[r²SCAN] Y5Pd2Pt in I4/mcm: field gradient Vzz (Pt) = -3.48 ×10²¹ V/m², field gradient's asymmetry (Pt) = 0.00
[r²SCAN] NaAuGe in Imm2: field gradient Vzz (Au) = 24.2 ×10²¹ V/m², field gradient's asymmetry (Au) = 0.02, quadrupole coupling size (Au) = 321 MHz, highest NQR line (Au) = 160 MHz